Calculated properties

formula, symmetry, system, functional, remark, theoretical E_g [eV], experiment
GeSb2Se2Te2, R3m, +2% uniaxial strain along [11-20], rev-vdW-DF2, doubtful: the gap is so narrow that the bands may be crossed or inverted, 0.03, -
hexagonal boron nitride, -, -, GW (G₀W₀@PBE), -, 4.92, "band gap = 6.4 eV (hexagonal, approximate)"
spinel magnesium gallium oxide, -, -, B3LYP, -, 5.43, -
rhombohedral TlScSe2, R-3m, -, GGA-PBE, -, 0.58, -
monoclinic GaY2BN4, Cm, -, GGA-PBE, -, 0.61, -
trigonal In2AlP3, P3m1, "+2% biaxial strain parallel to (11-20), zero out-of-plane strain", HSE06@PBE, -, 1.42, -
ZnSnO2, P4mm, -, HSE06@PBE, -, 2.18, -
monoclinic lead(II) pyrophosphate, P2_1/c, +4.5% isotropic strain within the (001) plane, GGA-PBE, -, 3.81, -
cubic K2InBiI6, Fm-3m, -, GGA-PBE, doubtful: the gap is so narrow that the bands may be crossed or inverted, 0.06, -
orthorhombic CsInOS, Pmm2, at a pressure of 1.5 GPa, GGA-PBE, -, 0.37, -
trigonal Ti2CrN3, P-3m1, -, DFT-LDA, -, 0.00, -
orthorhombic K2PbWF12, Cmmm, -, PBE0@PBE, -, 5.44, -
monoclinic LuScTaNbO8, P2, +3% isotropic strain within the (010) plane, GGA-PBEsol, -, 3.43, -
CaTiAsI, Pmm2, -, HSE, -, 0.00, -
orthorhombic MnFeNi2, Pmmm, -1% isotropic strain within the (001) plane, AM05, -, 0.00, -
trigonal Ag5LiF6, P-3m1, -2% isotropic strain within the (0001) plane, PBE+D4, -, 0.00, -